Calculated properties

Within DFT (PBEsol), antisite disorder in intermetallic AuAl [#11] (long-range order parameter S = 0.76, with 1 fully ordered and 0 fully disordered) (remark: the perfect host distorts too; a cell changed shape, which a film might not allow) is found to have a shortest distance from Al to the nearest Al of 2.64 Å, a shortest distance from Al to the nearest Au of 2.47 Å and a shortest distance from Au to the nearest Au of 2.69 Å.
Randomly placed Ni vacancies in intermetallic Ni5Al3 [#65] (10% of Ni sites, equivalent to 6.2 per 100 total lattice sites) was studied in DFT (PBEsol) (remark: a cell changed shape, which a film might not allow), where its shortest distance from Al to the nearest Al equals 2.67 Å, its shortest distance from Al to the nearest Ni equals 2.29 Å and its shortest distance from Ni to the nearest Ni equals 2.36 Å.